Simulation summary

orthorhombic BaSr2Al2 (space group Cmc2_1) / r²SCAN+rVV10 / EFG Vzz (Ba): -6.93 ×10²¹ V/m² / asymmetry parameter of the electric field gradient at Ba: 0.11 / Ba quadrupolar coupling constant CQ (absolute value): 39.5 MHz / highest Ba NQR frequency: 19.8 MHz
rhombohedral Zr2Fe3Al (space group R-3m) / r2SCAN meta-GGA / EFG Vzz (Al): -1.16 ×10²¹ V/m² / asymmetry parameter of the electric field gradient at Al: 0.00 / Al quadrupolar coupling constant CQ (absolute value): 4.12 MHz / highest Al NQR frequency: 1.24 MHz
monoclinic Y3ReO8 (space group P2_1/c) / r2SCAN meta-GGA / EFG Vzz (Re): 12.2 ×10²¹ V/m² / asymmetry parameter of the electric field gradient at Re: 0.76 / Re quadrupolar coupling constant CQ (absolute value): 572 MHz / highest Re NQR frequency: 157 MHz
orthorhombic BaCaInN (space group Cmcm) / r²SCAN+rVV10 / EFG Vzz (N): -1.69 ×10²¹ V/m² / asymmetry parameter of the electric field gradient at N: 0.90 / N quadrupolar coupling constant CQ (absolute value): 0.834 MHz / highest N NQR frequency: 0.812 MHz
tetragonal Nb3Ni2 (space group I4/mmm) / r2SCAN meta-GGA / EFG Vzz (Ni): -2.38 ×10²¹ V/m² / asymmetry parameter of the electric field gradient at Ni: 0.00 / Ni quadrupolar coupling constant CQ (absolute value): 9.32 MHz / highest Ni NQR frequency: 4.66 MHz
tetragonal V2FeNi (space group P4/mmm) / r2SCAN meta-GGA / EFG Vzz (V): -0.20 ×10²¹ V/m² / asymmetry parameter of the electric field gradient at V: 0.00 / V quadrupolar coupling constant CQ (absolute value): 0.247 MHz / highest V NQR frequency: 0.053 MHz / EFG Vzz (Fe): 0.41 ×10²¹ V/m² / asymmetry parameter of the electric field gradient at Fe: 0.00
CuNb2O6 (space group C2/m) / r²SCAN+U / EFG Vzz (Cu): 16.1 ×10²¹ V/m² / asymmetry parameter of the electric field gradient at Cu: 0.52 / Cu quadrupolar coupling constant CQ (absolute value): 85.5 MHz / highest Cu NQR frequency: 44.6 MHz / EFG Vzz (Nb): 7.31 ×10²¹ V/m² / asymmetry parameter of the electric field gradient at Nb: 0.70
tetragonal CaNi2Zn4 (space group I4/mmm) / r2SCAN meta-GGA / EFG Vzz (Ca): 0.31 ×10²¹ V/m² / asymmetry parameter of the electric field gradient at Ca: 0.00 / Ca quadrupolar coupling constant CQ (absolute value): 0.304 MHz / highest Ca NQR frequency: 0.065 MHz / EFG Vzz (Ni): -3.43 ×10²¹ V/m² / asymmetry parameter of the electric field gradient at Ni: 0.00
rhombohedral Ti2NiRhSb2 (space group R3m) / r2SCAN meta-GGA / EFG Vzz (Ni): 0.86 ×10²¹ V/m² / asymmetry parameter of the electric field gradient at Ni: 0.00 / Ni quadrupolar coupling constant CQ (absolute value): 3.36 MHz / highest Ni NQR frequency: 1.68 MHz / EFG Vzz (Rh): -0.47 ×10²¹ V/m² / asymmetry parameter of the electric field gradient at Rh: 0.00
tetragonal NbFe4Si2 (space group P4_2/mnm) / r2SCAN meta-GGA / EFG Vzz (Nb): 6.11 ×10²¹ V/m² / asymmetry parameter of the electric field gradient at Nb: 0.82 / Nb quadrupolar coupling constant CQ (absolute value): 47.3 MHz / highest Nb NQR frequency: 7.43 MHz / EFG Vzz (Fe): 4.18 ×10²¹ V/m² / asymmetry parameter of the electric field gradient at Fe: 0.76
hexagonal Y4InC2S (space group P-6m2) / r2SCAN meta-GGA / EFG Vzz (In): -35.2 ×10²¹ V/m² / asymmetry parameter of the electric field gradient at In: 0.00 / In quadrupolar coupling constant CQ (absolute value): 657 MHz / highest In NQR frequency: 110 MHz / EFG Vzz (C): 0.45 ×10²¹ V/m² / asymmetry parameter of the electric field gradient at C: 0.00
FeRh2Zn (space group P4/mmm) / r2SCAN meta-GGA / EFG Vzz (Fe): 2.01 ×10²¹ V/m² / asymmetry parameter of the electric field gradient at Fe: 0.00 / EFG Vzz (Rh): -2.11 ×10²¹ V/m² / asymmetry parameter of the electric field gradient at Rh: 0.00 / EFG Vzz (Zn): -0.24 ×10²¹ V/m² / asymmetry parameter of the electric field gradient at Zn: 0.00
orthorhombic La2Co3 (space group Fdd2) / r2SCAN meta-GGA / EFG Vzz (La): -11.6 ×10²¹ V/m² / asymmetry parameter of the electric field gradient at La: 0.77 / La quadrupolar coupling constant CQ (absolute value): 57.8 MHz / highest La NQR frequency: 11.6 MHz
Fr2KAmF6 (space group Fm-3m) / r2SCAN meta-GGA / EFG Vzz (F): 0.63 ×10²¹ V/m² / asymmetry parameter of the electric field gradient at F: 0.27
Zr4GaSi (space group P4/mcc) / r2SCAN meta-GGA / EFG Vzz (Zr): 6.91 ×10²¹ V/m² / asymmetry parameter of the electric field gradient at Zr: 0.14 / Zr quadrupolar coupling constant CQ (absolute value): 29.4 MHz / highest Zr NQR frequency: 8.79 MHz / EFG Vzz (Ga): 6.73 ×10²¹ V/m² / asymmetry parameter of the electric field gradient at Ga: 0.00
monoclinic La3CoGe (space group P2_1/m) / r2SCAN meta-GGA / EFG Vzz (Co): 9.29 ×10²¹ V/m² / asymmetry parameter of the electric field gradient at Co: 0.69 / Co quadrupolar coupling constant CQ (absolute value): 94.4 MHz / highest Co NQR frequency: 19.2 MHz / EFG Vzz (Ge): -2.41 ×10²¹ V/m² / asymmetry parameter of the electric field gradient at Ge: 0.50